formula; symmetry; case; functional; result
Cd2Zr2Zn; I4/mmm; -; DFT-PBEsol; V/N 19.3 A^3/atom
GaAl2BN4; Pm; -; r2SCAN+SOC; ΔEf -1.09 eV per atom
In2AlGaSe6; P1; at 2 GPa; r2SCAN+D3(BJ)-ATM; V/N 25.6 A^3/atom
Al3GaP2As2; Amm2; +0.8% [100] uniaxial strain; DFT-HSE06; calculated direct band gap 2.118 eV